Computed values

compound  system  functional  remark  result
amorphous multicomponent oxide with In, Ga and Zn cations in a mole ratio of 1:3:2  O atom (bonded to 2 Ga and 1 Zn at 1.82 to 2.08 Å), melt-quench model no. 1, without defects  LAK on r²SCAN geometries  such values missed their lab check; a learned potential made the glass  ¹⁷O quadrupolar coupling constant C_Q 4.31 MHz
amorphous InGaZnO₄  O atom (bonded to 2 Ga and 1 Zn; 2.52 Å from the defect) at an O vacancy holding one H (charge -1; as H on metal; the missing O was bonded to 2 Ga and 2 Zn; nearest metals Zn at 2.0 Å, Ga at 2.0 Å, Zn at 2.0 Å, Ga at 2.4 Å and Zn at 3.3 Å)  DFT-r2SCAN  such values missed their lab check; a learned potential made the glass; metals trap two of the electrons, and in HSE06 such forms are almost never as stable as charge +1  ¹⁷O quadrupolar coupling constant C_Q 3.50 MHz; quadrupolar asymmetry 0.37
amorphous multicomponent oxide with In, Ga and Zn cations in a mole ratio of 3:1:1  O atom (bonded to 1 In and 2 Ga at 1.85 to 2.12 Å), melt-quench model no. 3, without defects  DFT-r2SCAN  such values missed their lab check; a learned potential made the glass  ¹⁷O quadrupolar coupling constant C_Q 5.07 MHz; quadrupolar asymmetry 0.41
amorphous multicomponent oxide with In, Ga and Zn cations in a mole ratio of 1:1:2  O atom (bonded to 2 In, 1 Ga and 1 Zn at 1.90 to 2.27 Å), melt-quench model no. 5, without defects  HSE06 on r²SCAN geometries  such values missed their lab check; a learned potential made the glass  ¹⁷O quadrupolar coupling constant C_Q 2.91 MHz
amorphous multicomponent oxide with In, Ga and Zn cations in a mole ratio of 4:2:3  O atom (bonded to 2 In and 2 Ga; 3.70 Å from the defect) at an O vacancy holding one H (charge +1; as H on metal; the missing O was bonded to 3 In and 1 Zn; nearest metals In at 2.1 Å, In at 2.3 Å, Zn at 2.3 Å, In at 2.4 Å and Zn at 3.2 Å)  LAK on r²SCAN geometries  such values missed their lab check; a learned potential made the glass  ¹⁷O quadrupolar coupling constant C_Q 3.09 MHz
amorphous multicomponent oxide with In, Ga and Zn cations in a mole ratio of 5:1:6  O atom (bonded to 2 In and 1 Zn; 3.11 Å from the defect) at an O vacancy (charge +2; the missing O was bonded to 4 In; nearest metals In at 1.7 Å, In at 2.1 Å, In at 2.3 Å, In at 2.5 Å and Zn at 3.2 Å)  DFT-r2SCAN  such values missed their lab check; a learned potential made the glass; includes a lasting rearrangement of the glass  ¹⁷O quadrupolar coupling constant C_Q 2.93 MHz; quadrupolar asymmetry 0.60
amorphous multicomponent oxide with In, Ga and Zn cations in a mole ratio of 5:1:3  O atom (bonded to 2 In and 2 Zn; to 1 In and 2 Zn without the defect; 3.79 Å from the defect) at an O vacancy (charge 0; the missing O was bonded to 4 In; nearest metals In at 1.7 Å, In at 1.9 Å, In at 2.1 Å, In at 2.6 Å and Zn at 3.2 Å)  LAK on r²SCAN geometries  such values missed their lab check; a learned potential made the glass; it may ionize in a larger cell  ¹⁷O quadrupolar coupling constant C_Q -1.53 MHz
amorphous Ga2O3  O atom (bonded to 3 Ga at 1.80 to 2.02 Å), defect-free, quenched sample 3  HSE06 on r²SCAN geometries  such values missed their lab check; a learned potential made the glass  ¹⁷O quadrupolar coupling constant C_Q 5.26 MHz
amorphous In-Ga-O with In:Ga = 3:1  O atom (bonded to 2 In and 1 Ga; 3.41 Å from the defect) at interstitial H (charge -1; as H on metal; nearest metals Ga at 1.5 Å, Ga at 3.0 Å, In at 3.0 Å, Ga at 3.1 Å and Ga at 3.2 Å)  LAK on r²SCAN geometries  such values missed their lab check; a learned potential made the glass; usually not the lowest form at this charge; the sign means little, as η is near 1  ¹⁷O quadrupolar coupling constant C_Q 1.13 MHz
amorphous multicomponent oxide with In, Ga and Zn cations in a mole ratio of 2:1:1  O atom (bonded to 2 In and 1 Zn; 3.37 Å from the defect) at an O vacancy holding two H (charge +2; as one H on metal and a hydroxyl; the missing O was bonded to 4 In; nearest metals In at 2.0 Å, In at 2.3 Å, In at 2.4 Å, In at 2.7 Å and In at 3.6 Å)  LAK on r²SCAN geometries  such values missed their lab check; a learned potential made the glass; the sign means little, as η is near 1  ¹⁷O quadrupolar coupling constant C_Q -3.36 MHz
amorphous multicomponent oxide with In, Ga and Zn cations in a mole ratio of 2:2:1  O atom (bonded to 3 In at 2.04 to 2.13 Å), melt-quench model no. 4, without defects  r²SCAN with semicore states  such values missed their lab check; a learned potential made the glass  ¹⁷O quadrupolar coupling constant C_Q 3.88 MHz
amorphous Ga-Zn-O with Ga:Zn = 1:1  O atom (bonded to 1 Ga and 2 Zn at 1.86 to 1.93 Å), melt-quench model no. 2, without defects  LAK on r²SCAN geometries  such values missed their lab check; a learned potential made the glass  ¹⁷O quadrupolar coupling constant C_Q 4.41 MHz
amorphous In-Ga-Zn oxide (In:Ga:Zn = 2:3:1)  O atom (bonded to 1 In, 1 Ga and 1 Zn at 1.89 to 2.08 Å), defect-free, quenched sample 2  DFT-r2SCAN  such values missed their lab check; a learned potential made the glass  ¹⁷O quadrupolar coupling constant C_Q 5.45 MHz; quadrupolar asymmetry 0.36
amorphous In-Zn-O with In:Zn = 1:5  O atom (bonded to 1 In and 3 Zn; 2.34 Å from the defect) at interstitial H (charge -1; as a hydroxyl; nearest metals Zn at 2.4 Å, Zn at 2.5 Å, Zn at 2.5 Å, Zn at 2.5 Å and Zn at 2.6 Å)  DFT-r2SCAN  such values missed their lab check; a learned potential made the glass; it may ionize in a larger cell; metals trap two of the electrons, and in HSE06 such forms are almost never as stable as charge +1  ¹⁷O quadrupolar coupling constant C_Q 2.27 MHz; quadrupolar asymmetry 0.78
amorphous In-Zn-O with In:Zn = 1:1  O atom (bonded to 3 In and 1 Zn at 2.11 to 2.45 Å), melt-quench model no. 2, without defects  DFT-r2SCAN  such values missed their lab check; a learned potential made the glass; the sign means little, as η is near 1  ¹⁷O quadrupolar coupling constant C_Q 3.38 MHz; quadrupolar asymmetry 0.90
amorphous In-Ga-Zn oxide (In:Ga:Zn = 4:1:1)  O atom (bonded to 2 In and 1 Ga; 2.89 Å from the defect) at an O vacancy holding two H (charge 0; as two H on metals; the missing O was bonded to 2 In, 1 Ga and 1 Zn; nearest metals Ga at 2.0 Å, In at 2.4 Å, Zn at 2.4 Å, In at 2.5 Å and In at 3.2 Å)  LAK on r²SCAN geometries  such values missed their lab check; a learned potential made the glass  ¹⁷O quadrupolar coupling constant C_Q 4.57 MHz